DFT results

## low quartz (SiO2), Au interstitial (Au_i), charge +2, spin 1/2, about C2 symmetry, nucleus: Au with 2 O at 2.04 Å, part of the defect and with the most spin
HSE06 results
remark: transition-metal guests' couplings missed their lab check; the orbital term is left out, and may be large
¹⁹⁷Au principal hyperfine coupling constant of smallest magnitude: 332 MHz
¹⁹⁷Au principal hyperfine coupling constant of intermediate magnitude: 355 MHz
largest-magnitude ¹⁹⁷Au hyperfine A-tensor eigenvalue: 416 MHz
core-polarization part of the isotropic ¹⁹⁷Au hyperfine coupling: -87.1 MHz